GeSSe (P3m1), sheet, thickness of 2 layers by DFT-HSE06 (remark: doubtful) -> electron affinity 5.89 eV
2H-WSSe, sheet, thickness of 2 layers by PBE0@PBE (remark: doubtful) -> electron affinity 2.72 eV
InAlO3 (R3m), (11-20) surface, 8.1 Å film by DFT (LDA) -> electron affinity 5.32 eV
SnGeSSe (P21/m), sheet, 2 layers by DFT (LDA) (remark: doubtful: the k-points may have missed a band edge, or a crossing of bands) -> electron affinity 4.14 eV